{"compound": "diamond cubic Si", "system": "substitutional As atom paired with a substitutional S atom", "method": "HSE06", "(1+/0) defect level above the top of the valence band [eV]": 1.06, "(1+/0) defect level below the bottom of the conduction band [eV]": 0.08}
{"compound": "Li2Tl", "space_group": "Cmcm", "system": "neutral Li vacancy, site 4c at 0 0.08 0.25, Li-rich", "method": "r2SCAN", "energy of formation [eV]": 0.82}
{"compound": "Fe1.5Ga0.5O3", "space_group": "R-3c", "system": "random alloy", "method": "r2SCAN+U", "mean Fe–O NN distance [Å]": 2.03, "mean Ga–O NN distance [Å]": 2.01}
{"compound": "(10-10)-oriented BaGaGe surface", "space_group": "#194", "system": "terminated by half a plane of Ba over GaGe", "method": "r2SCAN", "Ba surface-atom displacement along the outward normal, referenced to the slab center [Å]": -0.03}